Simulation summary

- an extra Ni atom in amorphous La2O3, mean over cells' lowest sites: HSE06 on r2SCAN geometries (remark: not checked against measurements; a learned potential made the glass) transition level above valence band (+3/+2) 0.91 eV, transition level above valence band (+2/+1) 2.46 eV
- F_ad on free-standing 1L 2H-MoS2 at ε_biax = −2%: r2SCAN+rVV10 with spin–orbit coupling (remark: such values missed their lab check) transition level above valence band (+1/0) 0.43 eV, transition level below conduction band (+1/0) 1.49 eV, transition level relative to the vacuum level (+1/0) -5.60 eV, transition level above valence band (0/-1) 1.05 eV, transition level below conduction band (0/-1) 0.87 eV, transition level relative to the vacuum level (0/-1) -4.98 eV
- GaP (gallium phosphide), Nb_Ga, spin-polarized, total moment 2 μB at charge state 0 and 1 μB at charge state -1: HSE06 (remark: the spin is unsure) transition level above valence band (0/-1) 2.15 eV, transition level below conduction band (0/-1) 0.11 eV
- tetragonal perovskite lead titanate, N_O, 2c Wyckoff site, 2 Ti neighbors, mean distance 1.97 Å: HSE06 (remark: an unsure finite-size correction; the host's gap is unsure; not checked against measurements) transition level above valence band (+5/+2) 0.48 eV, transition level below conduction band (+5/+2) 2.64 eV
- diamond (carbon), Sn_C-V_C, spin-polarized, total moment 2 μB at charge state 0 and 1 μB at charge state -1: HISS (remark: this method missed its lab check) transition level above valence band (0/-1) 2.55 eV, transition level below conduction band (0/-1) 3.47 eV
- cubic scandium oxide, Pd_Sc, lattice site of multiplicity 8 and Wyckoff letter a, bonded to 6 O, bond lengths averaging 2.12 Å: DD-RSH-CAM (remark: less sure for a partly filled d or f shell; the host's gap may be too wide) transition level above valence band (-1/-2) 5.06 eV, transition level below conduction band (-1/-2) 2.22 eV, transition level above valence band (-2/-3) 5.85 eV, transition level below conduction band (-2/-3) 1.42 eV
- Si (silicon), Bi_Si-Pt_Si, total magnetization (μB): 1 for q = 0, 0 for q = -1, metastable minimum for q = -1: DD-r2SCAN (remark: the spin is unsure) transition level above valence band (0/-1) 0.88 eV, transition level below conduction band (0/-1) 0.27 eV
- corundum (alumina), Mg_Al-H_i, total magnetization (μB): 1 for q = +1, 0 for q = 0, metastable minimum for q = +1: HSE06 (remark: one charge is never the lowest (negative U)) transition level above valence band (+1/0) 0.31 eV, transition level below conduction band (+1/0) 7.81 eV
- F on S's site in free-standing monolayer SnS (puckered): r2SCAN+rVV10 (remark: one charge is never the lowest in HSE06 (negative U); such values missed their lab check) transition level above valence band (+1/0) 1.35 eV, transition level below conduction band (+1/0) 0.52 eV, transition level relative to the vacuum level (+1/0) -3.60 eV, transition level above valence band (0/-1) 1.25 eV, transition level below conduction band (0/-1) 0.61 eV, transition level relative to the vacuum level (0/-1) -3.70 eV
- cobalt interstitial in amorphous GeSe, energetically preferred site of each cell, arithmetic mean over cells: r2SCAN+rVV10 on r2SCAN geometries (remark: not checked against measurements; a learned potential made the glass) transition level above valence band (+3/+2) 0.13 eV
- tetragonal MgZnSe2 in P-4m2, no. 115, Pd_Zn, chemically ordered alloy: DD-RSH-CAM (remark: less sure for a partly filled d or f shell) transition level above valence band (+1/0) 0.62 eV, transition level below conduction band (+1/0) 3.13 eV, transition level above valence band (0/-1) 1.91 eV, transition level below conduction band (0/-1) 1.84 eV
- cubic MgZn3Se4 in P-43m, no. 215, Cr_i, chemically ordered alloy: HSE06 (remark: a lower state may be missing; less sure for a partly filled d or f shell; the host's gap may be too narrow; this method missed its lab check) transition level above valence band (+2/+1) 0.87 eV, transition level below conduction band (+2/+1) 1.77 eV
- monoclinic BiSbTe3 in P2/m, no. 10, Mg_i, chemically ordered alloy: r2SCAN+rVV10 with HSE06 band edges + a hydrogenic model with r2SCAN's band mass (remark: an unsure finite-size correction; a lower state may be missing; spin-orbit coupling matters here, and is left out; this method missed its lab check) transition level above valence band (+2/+1) 0.60 eV, transition level below conduction band (+2/+1) 0.00 eV, transition level above valence band (+1/0) 0.60 eV, transition level below conduction band (+1/0) 0.00 eV
- bixbyite indium oxide, Mg_In-V_In, In sites: CN = 6 to O, d_avg = 2.18 Å, and CN = 6 to O, d_avg = 2.19 Å, M = 3 μB (q = +1), 2 μB (q = 0): r2SCAN (remark: the same atoms are lower as another defect; this method missed its lab check) transition level above valence band (+1/0) 0.25 eV, transition level below conduction band (+1/0) 1.42 eV
- 4H-silicon carbide, Sc_Si-V_C, hk pair with h on the C sublattice and k on the Si sublattice, net magnetic moment 1 μB when the charge is 0 and 0 μB when it is -1: DD-r2SCAN (remark: the spin is unsure) transition level above valence band (0/-1) 2.24 eV, transition level below conduction band (0/-1) 1.26 eV
- ZnSe (zinc selenide), V_Zn, spin-polarized, total moment 1 μB at charge state -1 and 0 μB at charge state -2: HISS (remark: this method missed its lab check) transition level above valence band (-1/-2) 0.86 eV, transition level below conduction band (-1/-2) 2.00 eV
- Ge_SnV_S defect pair in a free-standing 1T-SnS2 monolayer: dielectric-dependent range-separated hybrid r2SCAN (remark: a charge is only barely stable; such values missed their lab check) transition level above valence band (-1/-2) 3.47 eV, transition level below conduction band (-1/-2) 0.11 eV, transition level relative to the vacuum level (-1/-2) -4.55 eV
- m-hafnium oxide, Y_Hf-H_i, spin-polarized, total moment 0 μB at charge state 0 and 1 μB at charge state -1: HISS (remark: one charge is never the lowest (negative U); this method missed its lab check) transition level above valence band (0/-1) 6.35 eV, transition level below conduction band (0/-1) 0.22 eV
- wurtzite beryllium oxide, Li_Be, spin-polarized, total moment 1 μB at charge state 0 and 0 μB at charge state -1: HISS (remark: this method missed its lab check) transition level above valence band (0/-1) 1.40 eV, transition level below conduction band (0/-1) 9.44 eV
- ZnTe (zinc telluride), Cl_Te, spin-polarized, total moment 1 μB at charge state 0 and 0 μB at charge state -1: HISS (remark: one charge is never the lowest (negative U); this method missed its lab check) transition level above valence band (0/-1) 1.50 eV, transition level below conduction band (0/-1) 1.13 eV
- alpha-quartz silica in P3_221, no. 154, Zr_Si-O_i, most favourable atomic arrangement for each defect charge: HSE06 (remark: not checked against measurements) transition level above valence band (0/-1) 3.67 eV, pressure coefficient of the transition level's height above the valence band (0/-1) 16 meV/GPa, pressure coefficient of the transition level's depth below the conduction band (0/-1) 89 meV/GPa
- substitutional defect Pb_W in an unsupported 2H-WSe2 sheet one monolayer thick: r2SCAN+rVV10 (remark: such values missed their lab check) transition level above valence band (-1/-2) 1.76 eV, transition level below conduction band (-1/-2) -0.06 eV, transition level relative to the vacuum level (-1/-2) -3.58 eV
- cubic InAl3P4 in P-43m, no. 215, Br_P, chemically ordered alloy: HSE06 (remark: may be too deep; a charge may not be stable; the host's gap may be too narrow; a less sure level) transition level above valence band (+2/+1) 1.91 eV, transition level below conduction band (+2/+1) 0.49 eV, transition level above valence band (+1/0) 1.99 eV, transition level below conduction band (+1/0) 0.42 eV
- orthorhombic Si2CN4 (silicon carbodiimide nitride) in Aea2, no. 41, Bi_Si: DD-RSH-CAM (remark: spin-orbit coupling matters here, and is left out; this method missed its lab check) transition level above valence band (0/-1) 2.47 eV, transition level below conduction band (0/-1) 4.98 eV